Calculated properties

crystal & system & theory & remark & result \\
\hline
bare Mo(110) & band of the antisymmetric C-H stretch of CH3 bonded to C (2 modes per cell) at the reacting site after the step EtSH → SEt* + H* (EtSH dissociates at a bond to H), 1.1 nm² cell & r²SCAN+rVV10 & not checked against measurements; the product may have lower forms & absolute IR intensity A per cell (E-field perpendicular to the surface) 7.2 km/mol \\
a-InGaZnO$_4$ surface at a coverage of 6.9 OH/nm² & band of the Ga-O stretch of O bonded to Ga and Si (the higher in wavenumber of 2 such; one mode per cell) at the reacting site after the step O-H* + O-Si(SiCl3)Cl2* → (O)2Si(SiCl3)Cl* + HCl (earlier: Si2Cl6 binds at O-H and loses Cl as HCl; SiCl3 = trichlorosilyl), simulation cell of 1.2 nm² & DFT-PBEsol & not checked against measurements; one small patch, and a learned potential made the glass; another conformer than in r2SCAN+rVV10; a dipole slope is far from the other methods'; the product may have lower forms; rough, from few k-points & in-plane IR intensity per cell (x + y) 21 km/mol \\
α-cristobalite SiO2(101) with 4.9 single silanols per nm² & band of the Si-O stretch of OH bonded to Si (mixed with the motion of the slab's own bonds; bend of OH bonded to Si; 2 modes per cell) at the reacting site before the step O-SiMe3* + MgCp2 → O-Mg(C5H5)* + Si(C5H5)Me3 (earlier: SiMe3(NMe2) binds at O-H and loses NMe2 as HNMe2), 1.6 nm² cell & rev-vdW-DF2 & not checked against measurements & absolute IR intensity A per cell (E-field perpendicular to the surface) 2.6 km/mol \\
β-Si$_3$N$_4$(0001) with surface densities of 6.0 nm⁻² for NH$_2$ and 6.0 nm⁻² for NH & band of the rock of NH2 bonded to Si (3 modes per cell) at the reacting site before the step N-H* + Mo(NtBu)2(NMe2)2 → N-Mo(NtBu)2(NMe2)* + HNMe2, simulation cell of 1.5 nm² & DFT-PBEsol & not checked against measurements & absolute IR intensity A per cell (E-field perpendicular to the surface) 1.7 km/mol \\
AlN(10-10), with one OH on each top Al and one H on each top N & band of the rock of CH3 bonded to N (mixed with the antisymmetric N-C stretch of CH3 bonded to N; the 3rd highest in wavenumber of 3 such; 6 modes per cell) at the reacting site after the step O-H* + Hf(NMe2)4 → O-Hf(NMe2)3* + HNMe2, 0.9 nm² cell & DFT-PBEsol & not checked against measurements; the product may have lower forms; rough, from few k-points & in-plane IR intensity per cell (x + y) 71 km/mol \\
hydroxyl-terminated monoclinic HfO$_2$(-111) with 2.3 terminal and 2.3 bridged OH per nm² & band of the Si-C stretch of CH2 bonded to C and Si (one mode per cell) at the reacting site after the step O-H* + Si(nPr)Cl3 → O-Si(nPr)Cl2* + HCl, simulation cell of 1.3 nm² & DFT-PBEsol & not checked against measurements; the product may have lower forms & absolute IR intensity A per cell (E-field perpendicular to the surface) 20 km/mol \\
otherwise H-covered Si(111) & band of the umbrella of SiH3 bonded to Si (2 modes per cell) at the reacting site after the step Si2H6(g) → SiH3* + SiH3* (at two neighbouring top atoms (bare Si and bare Si)), 1.2 nm² cell & DFT-PBEsol & not checked against measurements; the product may have lower forms; rough, from few k-points & in-plane IR intensity per cell (x + y) 0.1 km/mol \\
Ru(0001) (clean) & band of the bend of SiH bonded to three Ru (2 modes per cell) at the reacting site before the step SiH2* → SiH* + H* (earlier: SiH4 dissociates at its bond to H, then the fragment gives H to the face), simulation cell of 1.0 nm² & rev-vdW-DF2 & not checked against measurements; one H had left the Si atom beforehand, which the equation doesn't show & absolute IR intensity A per cell (E-field perpendicular to the surface) 0.0 km/mol \\
hydroxylated α-Al2O3(0001), with 15.3 bridging OH per nm² & band of the rock of CH3 bonded to Si (mixed with the bend of OH bonded to two Al; 4 modes per cell) at the reacting site before the step O-H* + O-SiMe2(NMe2)* → (O)2SiMe2* + HNMe2 (earlier: SiMe2(NMe2)2 binds at O-H and loses NMe2 as HNMe2), 1.4 nm² cell & DFT-PBEsol & not checked against measurements; rough, from few k-points & in-plane IR intensity per cell (x + y) 930 km/mol \\
SH/H-terminated Ge(100)-(2×1) (one of each per dimer, all SH on the same side of the dimer row) & band of the S-H stretch of weakly hydrogen-bonded SH bonded to Ge (one mode per cell) at the reacting site before the step S-H* + SiMe3(NMe2) → S-SiMe3* + HNMe2, simulation cell of 1.3 nm² & DFT-PBEsol & not checked against measurements & absolute IR intensity A per cell (E-field perpendicular to the surface) 0.1 km/mol \\